Relaxed structures from a DFT study of an In vacancy near the interface of HfO2 on In-terminated InAs(001)

They can include metastable forms and reference structures, such as a clean host or a free molecule. Learned potentials proposed many of the starting structures, and made any amorphous part.

A periodic cell (As40H2Hf42In47O95, net moment 1 μB), relaxed in r2SCAN:
226
Lattice="12.2171 0 0 0 12.2171 0 -0.5656 0.4822 28.2393" pbc="T T T"
In 5.928 9.527 0.066
In 11.851 3.07 0.307
In 5.949 2.785 0.409
In 8.652 6.777 0.445
In 9.268 11.918 0.42
In 2.757 6.584 0.785
As 2.718 12.173 0.829
As 10.656 7.975 1.603
As 7.345 4.811 1.67
As 10.417 1.6 1.84
As 1.265 4.66 1.775
As 7.282 10.989 1.807
As 4.554 8.052 1.879
As 1.304 10.556 2.004
In 5.755 0.867 2.81
In 3.039 3.074 3.153
In 11.971 6.315 3.246
In 8.976 9.365 3.201
In 12.067 0.116 3.342
In 8.897 3.347 3.276
In 5.951 6.312 3.334
In 3.021 9.382 3.579
As 4.573 11.188 4.691
As 1.368 1.729 4.777
As 7.391 1.764 4.768
As 4.341 4.79 4.781
As 10.48 4.806 4.811
As 1.343 7.77 4.841
As 7.484 7.874 4.807
As 10.449 10.868 4.824
In 2.9 0.21 6.308
In 8.914 0.214 6.309
In 5.902 3.299 6.317
In 12.046 3.265 6.304
In 12.028 9.345 6.33
In 5.951 9.499 6.255
In 2.841 6.275 6.395
In 8.96 6.33 6.358
As 10.507 1.715 7.817
As 4.422 7.894 7.794
As 1.385 10.864 7.834
As 4.358 1.779 7.874
As 1.295 4.784 7.931
As 7.406 4.826 7.874
As 10.511 7.826 7.886
As 7.474 10.89 7.922
In 8.996 3.287 9.312
In 12.025 12.358 9.331
In 5.868 0.211 9.363
In 2.844 3.274 9.445
In 5.883 6.372 9.401
In 2.895 9.336 9.403
In 12.013 6.349 9.48
In 8.998 9.311 9.457
As 7.458 1.757 10.791
As 1.272 1.698 10.887
As 10.416 4.826 10.948
As 4.431 10.843 10.943
As 10.652 10.751 10.947
As 4.319 4.888 10.969
As 7.42 7.816 11.016
As 1.354 7.873 11.023
In 8.947 12.298 12.171
In 5.986 3.348 12.299
In 11.925 3.221 12.377
In 2.826 12.376 12.357
In 8.919 6.301 12.598
In 2.796 6.359 12.633
In 5.96 9.377 12.591
In -0.016 9.387 12.741
As 4.498 1.699 13.66
As 10.226 1.71 13.738
As 7.73 10.832 13.934
As 1.245 4.612 14.021
As 7.336 4.712 14.136
As 10.584 7.679 14.164
As 4.301 7.975 14.181
As 1.521 11.082 14.235
In 5.993 12.371 15.126
In 3.087 3.174 15.243
In 11.824 0.442 15.313
In 8.521 2.74 15.507
In 11.52 5.554 15.523
In 5.585 6.108 15.507
In 9.415 9.456 15.71
In 3.234 9.733 15.959
O 10.076 4.145 16.144
O 3.916 4.91 16.093
O 11.075 10.812 16.053
O 5.149 10.83 16.247
O 6.673 1.708 16.461
O 2.735 1.724 16.632
O -0.143 2.003 16.804
H 8.203 9.326 16.929
O 9.414 1.71 17.199
O 1.574 9.266 17.323
O 10.896 8.36 17.588
O 11.788 5.369 17.705
O 5.612 6.346 17.67
O 8.429 6.538 17.665
Hf -0.263 10.123 17.748
Hf 10.71 3.23 17.841
O 4.127 9.057 17.839
Hf 1.458 1.698 18.043
Hf 3.869 5.294 18.103
Hf 5.673 10.371 18.203
Hf 5.835 1.815 18.294
O 4.699 3.366 18.346
O 0.797 11.947 18.302
Hf 10.237 6.723 18.507
O 7.523 11.411 18.54
O 4.896 12.29 18.53
O 2.28 3.923 18.581
O 10.111 10.896 18.625
O 2.296 6.547 18.723
Hf 9.076 0.503 18.81
Hf 7.079 6.816 19.008
O 6.917 8.893 18.996
Hf 2.573 8.682 19.105
O 0.108 3.092 19.225
O 9.74 4.597 19.165
O 7.547 2.034 19.288
Hf 0.764 5.163 19.462
O 2.587 1.297 19.709
O 10.026 2.126 19.662
O 0.468 9.616 19.683
Hf 8.631 9.968 19.735
O 2.9 10.593 19.793
O 9.012 7.77 19.879
O 11.754 6.865 19.978
O 4.355 5.126 20.086
O 7.224 5.085 20.102
O 4.328 7.928 20.24
Hf 3.466 3.225 20.27
Hf 8.464 3.51 20.336
O 5.337 10.448 20.277
Hf 1.226 11.517 20.426
O 5.039 1.897 20.462
Hf 4.234 12.125 20.497
O 11.727 12.528 20.58
O 8.986 11.848 20.754
O 2.135 4.912 21.02
Hf 11.537 2.38 21.126
O 1.827 7.856 21.144
O 10.209 9.529 21.235
Hf -0.069 8.416 21.271
O -0.298 4.545 21.412
Hf 3.447 6.517 21.455
O 6.862 7.317 21.505
Hf 5.592 8.914 21.561
O 7.658 9.769 21.738
O 1.219 2.518 21.883
O 2.642 12.197 21.867
O 5.81 12.336 21.922
O 9.713 3.244 22.004
O 6.961 3.293 22.05
Hf 8.868 7.957 22.025
O 8.861 5.852 22.068
Hf 10.559 11.506 22.083
O 0.399 10.446 22.162
O 3.725 2.921 22.324
Hf 6.883 5.309 22.336
O 4.982 5.62 22.548
Hf 5.506 1.956 22.61
O 10.852 7.427 22.647
O 11.145 1.164 22.705
Hf 10.542 5.088 22.829
O 4.215 8.067 22.85
Hf 1.404 4.478 22.913
Hf 7.148 11.397 23.192
Hf 2.321 1.471 23.303
O 5.564 10.121 23.318
O 2.724 5.886 23.364
O 9.029 12.232 23.439
O 0.069 5.636 23.876
Hf 9.809 1.929 23.992
O 8.62 8.039 23.995
O 10.823 10.572 24.003
O 4.107 1.029 24.128
O 6.704 1.063 24.094
O 11.098 3.483 24.144
O 0.949 12.609 24.316
O 1.845 3.201 24.37
O 6.814 5.369 24.371
Hf 0.705 10.553 24.352
Hf 4.548 6.164 24.471
Hf 4.253 9.269 24.648
O 9.818 5.7 24.693
O 0.402 8.539 24.694
Hf 10.614 7.787 24.807
O 2.729 10.599 24.751
O 8.37 3.03 24.882
O 7.76 10.515 25.005
O 5.772 7.853 25.134
O 3.201 7.646 25.31
O 10.63 0.943 25.523
O 4.124 4.588 25.515
Hf 11.579 4.757 25.728
Hf 7.54 8.553 25.745
Hf 9.651 11.196 25.65
Hf 8.195 4.853 25.896
Hf 6.979 1.816 25.955
Hf 1.351 7.309 26.105
O 9.769 9.115 26.053
Hf 3.842 12.285 26.053
O 2.399 1.513 26.242
O 0.089 11.066 26.247
Hf 0.359 0.992 26.253
O 1.344 5.268 26.27
O 11.53 6.775 26.262
O 4.897 10.438 26.268
Hf 2.586 3.647 26.362
O 8.228 0.507 26.61
O 8.126 6.737 26.622
O 0.143 3.044 26.732
O 5.269 1.211 26.778
O 6.918 3.599 26.981
O 9.995 4.407 27.01
H 2.899 6.631 27.459
O 1.022 8.432 27.71
O 7.04 8.874 27.698
O 10.062 11.193 27.674
O 3.057 11.673 27.891
O 3.445 3.637 28.108
In -0.462 9.96 28.106
O 0.65 0.872 28.218

A periodic cell (As40H2Hf42In47O95, net moment 1 μB), relaxed in r2SCAN:
226
Lattice="12.2171 0 0 0 12.2171 0 -0.5656 0.4822 28.2393" pbc="T T T"
In 5.877 9.635 0.065
In 11.872 2.781 0.246
In 8.678 6.903 0.436
In 9.396 11.983 0.437
In 2.693 6.608 0.855
As 3.412 0.165 1.041
As 7.228 4.996 1.598
As 10.681 8.037 1.644
As 1.129 4.653 1.684
As 7.371 10.96 1.776
As 10.26 1.703 1.946
As 4.46 8.155 1.902
As 1.529 10.945 1.92
In 5.405 0.105 3.049
In 2.895 3.178 3.087
In 11.831 6.215 3.216
In 8.968 9.377 3.236
In 12.047 0.237 3.312
In 8.595 3.269 3.254
In 5.809 6.422 3.339
In 2.795 9.365 3.565
As 7.065 1.64 4.666
As 1.338 1.787 4.815
As 10.28 4.72 4.758
As 4.266 4.804 4.754
As 1.169 7.711 4.821
As 7.449 7.867 4.818
As 10.449 10.918 4.797
As 4.354 10.885 5.02
In 8.788 0.221 6.211
In 11.916 3.247 6.291
In 5.765 3.262 6.3
In 11.924 9.329 6.332
In 2.76 0.222 6.407
In 2.744 6.264 6.361
In 8.88 6.286 6.36
In 5.921 9.327 6.425
As 10.386 1.681 7.79
As 4.275 1.77 7.919
As 1.194 4.774 7.906
As 7.314 4.77 7.857
As 4.32 7.785 7.875
As 10.423 7.796 7.888
As 1.274 10.819 7.874
As 7.44 10.883 7.923
In 8.923 3.266 9.309
In 11.912 12.336 9.33
In 5.821 0.192 9.365
In 2.743 3.277 9.45
In 5.815 6.286 9.441
In 2.829 9.317 9.429
In 11.95 6.34 9.479
In 8.942 9.296 9.468
As 7.409 1.731 10.805
As 1.191 1.673 10.876
As 10.361 4.805 10.943
As 4.386 10.827 10.943
As 4.249 4.834 11.008
As 1.295 7.848 11.04
As 7.363 7.783 11.01
As 10.593 10.722 10.971
In 8.899 12.277 12.187
In 5.946 3.315 12.321
In 2.779 12.372 12.344
In 11.879 3.21 12.379
In 2.752 6.346 12.647
In 8.884 6.292 12.595
In 5.925 9.36 12.586
In -0.048 9.378 12.757
As 4.456 1.674 13.674
As 10.206 1.682 13.743
As 7.701 10.798 13.946
As 1.22 4.587 14.025
As 7.327 4.687 14.133
As 10.557 7.662 14.169
As 4.275 7.96 14.178
As 1.509 11.068 14.237
In 5.982 12.364 15.121
In 11.826 0.437 15.317
In 3.077 3.177 15.259
In 8.535 2.727 15.516
In 11.519 5.553 15.53
In 5.588 6.103 15.486
In 9.423 9.446 15.726
In 3.247 9.724 15.962
O 3.912 4.92 16.093
O 11.086 10.803 16.064
O 10.087 4.135 16.157
O 5.152 10.819 16.249
O 6.702 1.7 16.445
O 2.781 1.728 16.661
O -0.103 2.002 16.8
H 8.232 9.342 16.966
O 9.459 1.691 17.198
O 1.603 9.263 17.328
O 5.65 6.352 17.649
O 10.935 8.351 17.587
O 11.826 5.359 17.714
O 8.475 6.536 17.659
Hf -0.236 10.116 17.75
Hf 10.748 3.219 17.842
O 4.159 9.045 17.841
Hf 1.488 1.678 18.057
Hf 3.9 5.322 18.096
Hf 5.699 10.368 18.2
Hf 5.873 1.824 18.284
O 4.754 3.394 18.338
O 0.831 11.938 18.308
Hf 10.28 6.718 18.515
O 7.556 11.404 18.545
O 4.933 12.296 18.512
O 2.328 3.945 18.593
O 10.148 10.889 18.636
O 2.325 6.559 18.729
Hf 9.112 0.496 18.811
Hf 7.118 6.812 18.993
O 6.937 8.886 19.008
Hf 2.609 8.682 19.109
O 0.158 3.079 19.225
O 9.786 4.594 19.169
O 7.592 2.04 19.268
Hf 0.807 5.16 19.475
O 2.633 1.33 19.723
O 10.065 2.121 19.658
O 0.508 9.606 19.69
Hf 8.661 9.962 19.737
O 2.932 10.608 19.77
O 9.046 7.774 19.871
O 11.792 6.869 19.986
O 7.276 5.087 20.093
O 4.411 5.161 20.081
Hf 3.546 3.244 20.242
O 4.354 7.936 20.245
Hf 8.509 3.507 20.332
O 5.364 10.458 20.268
O 5.106 1.899 20.428
Hf 1.249 11.491 20.441
Hf 4.266 12.137 20.478
O 11.769 12.525 20.579
O 9.024 11.848 20.762
O 2.196 4.909 21.043
Hf 11.576 2.381 21.122
O 1.869 7.847 21.17
O 10.243 9.527 21.245
Hf -0.022 8.413 21.287
O -0.237 4.549 21.388
Hf 3.505 6.52 21.476
O 6.9 7.312 21.5
Hf 5.637 8.919 21.546
O 7.692 9.77 21.726
O 2.681 12.176 21.856
O 5.84 12.346 21.912
O 1.223 2.519 21.957
O 7.008 3.294 22.033
O 9.774 3.258 21.995
Hf 8.91 7.953 22.022
O 8.919 5.854 22.069
Hf 10.586 11.498 22.096
O 0.419 10.449 22.177
O 3.775 2.898 22.283
Hf 6.93 5.316 22.322
Hf 5.553 1.965 22.593
O 5.029 5.595 22.578
O 11.165 1.156 22.686
O 10.904 7.438 22.655
Hf 10.622 5.101 22.808
Hf 1.497 4.456 22.935
O 4.273 8.05 22.85
Hf 7.178 11.414 23.18
Hf 2.346 1.424 23.291
O 5.591 10.133 23.281
O 2.807 5.868 23.416
O 9.062 12.229 23.452
O 0.154 5.63 23.847
Hf 9.886 1.945 23.996
O 8.654 8.058 23.98
O 4.128 1.017 24.139
O 6.738 1.079 24.087
O 11.173 3.504 24.142
O 10.849 10.556 24.056
O 0.96 0.428 24.303
O 2.117 3.214 24.385
O 6.893 5.397 24.353
Hf 0.742 10.621 24.386
Hf 4.607 6.212 24.496
Hf 4.284 9.31 24.627
O 9.91 5.758 24.674
O 0.453 8.584 24.71
O 2.757 10.617 24.724
O 8.423 3.047 24.836
Hf 10.663 7.861 24.802
O 7.748 10.534 24.999
O 5.805 7.86 25.1
O 3.251 7.69 25.331
O 10.657 0.917 25.506
Hf 11.671 4.824 25.725
Hf 7.564 8.569 25.743
Hf 9.619 11.201 25.658
O 4.283 4.776 25.845
Hf 8.339 4.904 25.822
Hf 7.044 1.862 25.938
O 9.727 9.116 26.049
Hf 1.4 7.393 26.139
Hf 3.91 12.332 26.05
O 1.448 5.358 26.226
O 4.94 10.476 26.202
O 11.583 6.83 26.255
O 0.249 11.093 26.342
Hf 0.295 0.974 26.428
O 2.359 1.4 26.426
Hf 2.474 3.588 26.412
O 8.254 0.532 26.635
O 5.294 1.337 26.65
O 0.38 3.153 26.613
O 8.148 6.74 26.637
O 6.989 3.712 26.888
O 10.088 4.313 26.931
H 2.931 6.671 27.552
O 6.985 8.901 27.661
O 10.058 11.134 27.667
In 5.243 4.446 27.829
O 1.044 8.493 27.76
O 3.418 3.633 28.139
O 3.589 11.71 28.092
O -0.321 1.218 28.224
In -0.358 10.089 28.219

A periodic cell (As40H2Hf42In47O95, charge -1), relaxed in r2SCAN:
226
Lattice="12.2171 0 0 0 12.2171 0 -0.5656 0.4822 28.2393" pbc="T T T"
In 5.78 9.427 0.019
O 0.67 0.296 0.108
In 11.859 3.059 0.346
In 5.941 3.234 0.27
In 8.641 6.842 0.441
In 9.202 11.938 0.448
In 2.768 6.726 0.853
As 0.906 11.202 1.341
In 3.397 11.903 1.315
As 10.649 7.902 1.694
As 10.298 1.679 1.84
As 1.225 4.749 1.757
As 7.306 4.959 1.753
As 7.313 10.844 1.822
As 4.359 8.369 2.01
As 4.736 1.718 2.137
In 9.001 9.363 3.24
In 2.881 3.279 3.258
In 8.844 3.389 3.298
In 5.77 6.531 3.285
In 11.946 0.241 3.4
In 12.051 6.343 3.405
In 6.068 0.088 3.707
As 1.503 8.046 4.56
As 4.227 10.71 4.682
As 1.375 1.733 4.828
As 10.462 4.791 4.841
As 4.338 4.87 4.811
As 7.47 7.871 4.828
As 10.478 10.856 4.877
As 7.541 1.813 4.987
In 2.734 6.441 6.243
In 2.956 0.124 6.286
In 12.05 3.267 6.341
In -0.094 9.253 6.254
In 5.861 9.423 6.292
In 5.851 3.325 6.359
In 8.944 6.328 6.368
In 9.029 0.192 6.452
As 4.381 7.825 7.843
As 1.371 10.845 7.838
As 10.579 1.722 7.922
As 4.329 1.761 7.876
As 7.397 4.825 7.903
As 1.31 4.859 7.881
As 10.516 7.839 7.865
As 7.444 10.858 7.917
In 8.991 3.286 9.331
In 5.866 0.202 9.354
In 2.817 3.306 9.401
In 5.858 6.342 9.431
In 2.886 9.333 9.397
In 8.99 9.3 9.439
In -0.143 12.322 9.382
In 12.001 6.352 9.458
As 7.452 1.742 10.796
As 1.296 1.712 10.9
As 4.429 10.835 10.945
As 10.421 4.827 10.956
As 4.304 4.854 10.992
As 7.419 7.801 11.017
As 1.347 7.861 11.027
As 10.647 10.724 10.96
In 8.957 12.293 12.162
In 5.984 3.327 12.306
In 11.927 3.216 12.378
In 2.838 12.374 12.359
In 2.787 6.347 12.63
In 8.921 6.295 12.596
In 5.954 9.359 12.578
In -0.018 9.364 12.742
As 4.502 1.685 13.677
As 10.233 1.694 13.742
As 7.72 10.831 13.919
As 1.237 4.607 14.034
As 7.341 4.696 14.138
As 10.576 7.669 14.175
As 4.304 7.955 14.181
As 1.527 11.064 14.23
In 5.992 12.356 15.13
In 3.075 3.159 15.242
In 11.832 0.414 15.307
In 8.525 2.722 15.504
In 11.51 5.547 15.532
In 5.587 6.087 15.506
In 9.379 9.475 15.663
In 3.239 9.713 15.95
O 11.069 10.785 16.048
O 3.918 4.889 16.093
O 10.075 4.126 16.152
O 5.16 10.808 16.247
O 6.681 1.687 16.468
O 2.728 1.699 16.625
O -0.146 1.973 16.805
H 8.229 9.292 16.937
O 9.414 1.688 17.201
O 1.581 9.233 17.317
O 10.917 8.318 17.61
O 11.789 5.341 17.715
O 5.622 6.312 17.674
O 8.436 6.509 17.682
Hf -0.266 10.081 17.735
Hf 10.711 3.202 17.842
O 4.14 9.03 17.827
Hf 1.457 1.664 18.04
Hf 3.877 5.262 18.101
Hf 5.685 10.345 18.198
Hf 5.841 1.79 18.295
O 4.7 3.335 18.337
O 0.8 11.912 18.295
Hf 10.245 6.694 18.527
O 7.534 11.375 18.53
O 4.906 12.264 18.525
O 2.282 3.892 18.579
O 10.123 10.867 18.621
O 2.301 6.515 18.718
Hf 9.084 0.469 18.804
Hf 7.083 6.786 19.018
O 6.921 8.861 19.013
Hf 2.585 8.65 19.091
O 0.112 3.06 19.221
O 9.747 4.562 19.179
O 7.551 1.999 19.295
Hf 0.77 5.132 19.462
O 2.595 1.258 19.701
O 10.03 2.092 19.664
O 0.473 9.585 19.677
Hf 8.646 9.934 19.737
O 2.911 10.56 19.777
O 9.024 7.744 19.896
O 11.765 6.83 19.995
O 4.361 5.086 20.084
O 7.24 5.055 20.113
O 4.352 7.883 20.209
Hf 3.457 3.192 20.271
Hf 8.468 3.47 20.343
O 5.349 10.431 20.268
Hf 1.227 11.473 20.409
O 5.035 1.872 20.466
Hf 4.238 12.098 20.491
O 11.738 12.5 20.579
O 8.999 11.819 20.741
O 2.139 4.886 21.016
Hf 11.544 2.347 21.121
O 1.847 7.835 21.128
O 10.228 9.505 21.236
Hf -0.049 8.396 21.28
O -0.282 4.502 21.413
Hf 3.461 6.489 21.441
O 6.888 7.291 21.518
Hf 5.615 8.883 21.532
O 7.683 9.748 21.731
O 1.238 2.481 21.85
O 2.642 12.141 21.855
O 5.796 12.316 21.936
O 9.722 3.214 22.008
Hf 8.888 7.943 22.048
O 6.962 3.262 22.056
O 8.88 5.838 22.089
Hf 10.566 11.485 22.083
O 0.409 10.418 22.165
O 3.709 2.907 22.324
Hf 6.903 5.282 22.344
O 5.002 5.598 22.538
Hf 5.487 1.939 22.621
O 11.181 1.14 22.716
O 10.876 7.406 22.655
Hf 10.569 5.065 22.826
O 4.217 8.045 22.803
Hf 1.432 4.42 22.913
Hf 7.151 11.387 23.201
Hf 2.297 1.401 23.279
O 2.738 5.845 23.349
O 5.596 10.071 23.276
O 9.027 12.248 23.401
O 0.098 5.593 23.863
Hf 9.817 1.918 23.982
O 8.673 8.06 24.031
O 10.819 10.568 23.99
O 4.073 1.017 24.125
O 6.697 1.051 24.1
O 11.114 3.462 24.142
O 1.831 3.11 24.371
O 6.846 5.347 24.369
Hf 0.69 10.534 24.38
O 0.982 12.583 24.389
Hf 4.538 6.098 24.464
Hf 4.252 9.235 24.596
O 9.851 5.686 24.692
O 0.42 8.511 24.699
Hf 10.651 7.76 24.82
O 2.715 10.536 24.784
O 8.393 3.041 24.882
O 7.828 10.496 24.984
O 5.774 7.793 25.097
O 3.222 7.595 25.302
O 4.138 4.471 25.426
O 10.635 0.939 25.522
Hf 11.62 4.713 25.729
Hf 7.479 8.559 25.726
Hf 9.671 11.219 25.669
Hf 6.985 1.856 25.944
Hf 8.251 4.882 25.885
Hf 1.383 7.273 26.128
O 9.935 9.119 26.123
O 5.07 10.406 26.061
Hf 3.924 12.227 26.075
O 1.387 5.224 26.22
Hf 2.573 3.571 26.345
O 11.564 6.724 26.265
O 0.008 11.032 26.255
Hf 0.335 0.926 26.361
O 2.38 1.37 26.493
O 8.205 0.536 26.613
O 8.147 6.766 26.61
O 5.254 1.308 26.698
O 0.196 3.009 26.772
O 6.93 3.663 26.983
O 10.027 4.382 26.998
H 2.833 6.674 27.503
O 0.967 8.432 27.689
O 7.033 8.903 27.666
O 9.934 11.169 27.687
O 3.643 11.449 27.931
O 3.425 3.972 28.012
In 11.462 9.685 27.964

A periodic cell (As40H2Hf42In47O95, charge -2, net moment 1 μB), relaxed in r2SCAN:
226
Lattice="12.2171 0 0 0 12.2171 0 -0.5656 0.4822 28.2393" pbc="T T T"
O 0.771 0.231 0.133
In 5.9 3.077 0.28
In 11.865 3.106 0.356
In 8.61 6.803 0.441
In 9.213 11.962 0.435
In 2.736 6.746 0.839
As 0.895 11.137 1.359
As 7.231 4.926 1.712
As 10.625 7.869 1.675
In 3.497 11.211 1.723
As 10.31 1.697 1.825
As 1.239 4.761 1.774
As 7.328 10.891 1.826
As 4.423 8.369 1.909
As 4.575 1.485 1.986
In 2.927 3.193 3.164
In 9.008 9.373 3.205
In 8.843 3.437 3.252
In 5.781 6.52 3.312
In 11.94 0.23 3.378
In 12.049 6.357 3.405
In 6.106 0.248 3.674
As 1.497 8.069 4.531
As 4.278 10.833 4.638
As 1.35 1.758 4.781
As 10.454 4.811 4.82
As 4.299 4.85 4.757
As 7.478 7.885 4.8
As 10.465 10.861 4.859
As 7.587 1.893 4.992
In 2.711 6.437 6.207
In -0.101 9.265 6.237
In 5.845 9.416 6.242
In 2.91 0.171 6.25
In 12.035 3.279 6.318
In 5.841 3.36 6.341
In 9.019 0.199 6.436
In 8.943 6.34 6.359
As 4.321 1.776 7.837
As 4.361 7.833 7.799
As 10.509 7.857 7.848
As 1.37 10.86 7.807
As 10.57 1.735 7.899
As 7.389 4.85 7.889
As 1.296 4.867 7.855
As 7.405 10.874 7.867
In 5.849 0.217 9.331
In 8.985 3.301 9.317
In 2.815 3.318 9.377
In 5.846 6.368 9.415
In 11.995 6.366 9.443
In 2.876 9.342 9.376
In 8.966 9.329 9.404
In -0.148 12.337 9.363
As 7.439 1.756 10.772
As 1.296 1.725 10.879
As 10.416 4.84 10.942
As 10.63 10.741 10.923
As 4.417 10.848 10.925
As 4.3 4.865 10.967
As 7.412 7.824 10.994
As 1.339 7.875 11.009
In 8.962 12.32 12.136
In 5.986 3.351 12.296
In 11.924 3.226 12.368
In 2.827 12.383 12.355
In 8.907 6.309 12.588
In 2.784 6.36 12.616
In 5.936 9.364 12.565
In -0.033 9.386 12.726
As 4.501 1.7 13.663
As 10.232 1.705 13.739
As 7.709 10.855 13.885
As 1.228 4.624 14.027
As 7.338 4.704 14.141
As 10.57 7.684 14.166
As 4.294 7.967 14.183
As 1.525 11.072 14.235
In 5.991 12.373 15.126
In 3.064 3.166 15.23
In 11.839 0.429 15.3
In 8.513 2.716 15.505
In 11.485 5.547 15.529
In 5.576 6.094 15.506
In 9.362 9.518 15.617
In 3.244 9.736 15.951
O 3.909 4.888 16.105
O 11.06 10.805 16.057
O 10.053 4.126 16.168
O 5.192 10.817 16.256
O 6.664 1.683 16.488
O 2.726 1.714 16.628
O -0.15 1.989 16.812
H 8.254 9.326 16.931
O 9.411 1.681 17.213
O 1.574 9.242 17.327
O 10.923 8.323 17.63
O 11.78 5.338 17.727
O 5.612 6.314 17.689
O 8.432 6.511 17.689
Hf -0.275 10.088 17.736
O 4.134 9.048 17.835
Hf 10.701 3.204 17.85
Hf 1.453 1.676 18.042
Hf 3.874 5.259 18.11
Hf 5.686 10.35 18.201
Hf 5.832 1.79 18.31
O 0.799 11.923 18.302
O 4.692 3.335 18.354
Hf 10.244 6.699 18.527
O 7.532 11.382 18.549
O 4.896 12.264 18.539
O 2.274 3.89 18.593
O 10.122 10.877 18.638
O 2.298 6.516 18.726
Hf 9.081 0.476 18.818
Hf 7.078 6.787 19.022
O 6.923 8.864 19.011
Hf 2.577 8.657 19.091
O 0.104 3.063 19.233
O 9.739 4.565 19.193
O 7.543 2.001 19.311
Hf 0.761 5.136 19.466
O 2.579 1.252 19.71
O 10.023 2.096 19.679
O 0.468 9.599 19.683
Hf 8.644 9.938 19.741
O 2.907 10.558 19.8
O 9.022 7.747 19.9
O 11.763 6.835 20.001
O 4.351 5.082 20.099
O 7.23 5.055 20.119
O 4.352 7.882 20.214
Hf 3.442 3.193 20.29
O 5.349 10.431 20.278
Hf 8.463 3.474 20.356
Hf 1.227 11.493 20.409
O 5.017 1.872 20.484
Hf 4.234 12.095 20.505
O 11.728 12.505 20.585
O 8.989 11.821 20.764
O 2.129 4.897 21.025
Hf 11.544 2.351 21.131
O 1.844 7.845 21.13
O 10.227 9.508 21.241
Hf -0.051 8.407 21.28
O -0.287 4.504 21.422
Hf 3.453 6.497 21.446
O 6.886 7.292 21.517
Hf 5.61 8.884 21.536
O 7.682 9.743 21.735
O 1.241 2.484 21.861
O 2.643 12.154 21.872
O 5.8 12.319 21.938
O 9.719 3.214 22.021
Hf 8.887 7.94 22.041
O 6.95 3.266 22.067
O 8.873 5.834 22.09
Hf 10.568 11.487 22.089
O 0.409 10.429 22.169
O 3.704 2.924 22.341
Hf 6.893 5.284 22.347
O 4.997 5.618 22.546
Hf 5.476 1.938 22.635
O 11.183 1.141 22.726
O 10.872 7.403 22.65
Hf 10.562 5.066 22.832
O 4.207 8.062 22.81
Hf 1.427 4.428 22.919
Hf 7.158 11.389 23.192
Hf 2.302 1.408 23.311
O 5.597 10.082 23.275
O 2.731 5.858 23.358
O 9.036 12.248 23.429
O 0.091 5.601 23.869
Hf 9.831 1.915 24.005
O 8.674 8.051 24.026
O 10.819 10.556 23.988
O 4.082 1.031 24.141
O 6.7 1.05 24.098
O 11.119 3.465 24.149
O 1.819 3.126 24.378
O 6.84 5.348 24.374
Hf 0.692 10.541 24.386
O 0.974 12.584 24.402
Hf 4.534 6.112 24.471
Hf 4.258 9.256 24.604
O 9.846 5.684 24.695
O 0.422 8.51 24.689
Hf 10.655 7.758 24.812
O 2.71 10.539 24.82
O 8.394 3.038 24.883
O 7.831 10.491 24.975
O 5.777 7.808 25.1
O 3.227 7.611 25.311
O 4.132 4.482 25.425
O 10.645 0.941 25.546
Hf 11.615 4.716 25.734
Hf 7.498 8.556 25.717
Hf 9.676 11.218 25.658
Hf 6.981 1.856 25.936
Hf 8.239 4.874 25.891
Hf 1.382 7.28 26.119
O 9.924 9.112 26.114
O 5.094 10.433 26.053
O 1.379 5.233 26.224
Hf 3.908 12.242 26.163
O 11.561 6.73 26.264
O -0.01 11.024 26.253
Hf 0.35 0.919 26.398
Hf 2.571 3.586 26.353
O 2.381 1.397 26.455
O 8.201 0.538 26.601
O 8.139 6.757 26.608
O 5.253 1.333 26.739
O 0.188 3.008 26.792
O 6.928 3.653 26.986
O 10.022 4.395 27.004
H 2.826 6.688 27.503
O 0.957 8.44 27.678
O 7.069 8.908 27.66
O 9.916 11.167 27.676
O 3.412 4.005 28.019
In 11.438 9.683 27.974
O 3.646 11.435 27.984
In 5.294 9.958 28.212
